## Ti2Fe2CoIrAl2 in #115
r2SCAN results
K/μ: 1.48
longitudinal sound velocity: 6.99 km s⁻¹
shear-wave speed cs: 4.17 km s⁻¹
average speed of sound: 4.61 km s⁻¹
Debye temperature TD: 591 K
minimum lattice thermal conductivity κ_min: 1.6 W/m·K

## TaRh4Zn3 in P4/mmm
r2SCAN results
imaginary part of the dielectric constant due to interband transitions at 0.5 eV: 29
imaginary part of the dielectric constant due to interband transitions at 0.75 eV: 33
imaginary part of the dielectric constant due to interband transitions at 1 eV: 25
imaginary part of the dielectric constant due to interband transitions at 1.25 eV: 24
imaginary part of the dielectric constant due to interband transitions at 1.5 eV: 22
imaginary part of the dielectric constant due to interband transitions at 2 eV: 23